Computed values

* ZnCdSn2O6 [R3]: r2SCAN longitudinal speed of sound in a polycrystal 5.605 km/s, transverse speed of sound in a polycrystal 2.633 km/s, elastic Debye temperature 383.8 K
* CoFeNi [#10], (001) face, d_slab = 12.3 Å: PBE calculated band gap 0.0 eV
* Ga2Al2AsP3 [Fmm2]: PBE formation energy -0.5 eV/atom
* Zr2S2SeTe [Pm]: PBE+D3(BJ) lattice constant a 6.111 Å, lattice constant b 3.712 Å, lattice constant c 6.450 Å, density 5.143 g/cm³, mean distance to the nearest neighbour 2.628 Å, β of the conventional cell 90.12 °
* Co2Ni2Pt [#160], (11-20) face, d_slab = 3.9 Å: PBE (remark: doubtful: it includes the strain energy of another functional's geometry) surface energy 2.5 J/m2
* MnP, slab model of the (100) surface, ~8 Å thick, outermost P replaced by Te: r2SCAN magnetic moment 1.2 μB/atom
* Al3Mg5 [#38], Pb incorporated on the Al sublattice (site 2 of 3), site fraction 1/24: r2SCAN (remark: doubtful: it includes the strain energy of another functional's geometry) substitution energy 0.1 eV
* GaAlP2 [R3m], (11-20) surface, 7.8 Å film: LAK electron affinity 4.1 eV